Calculated properties

Compound & Space group & System & Method & Remark & Mean electron mass [electron masses] \\
\hline
Al2In2S5O & C2 & +2% uniaxial strain along [100] & PBE & - & 0.14 \\
tantalum(V) oxide & Cmmm & -1.5% biaxial strain in the (001) plane & SCAN & doubtful & 0.42 \\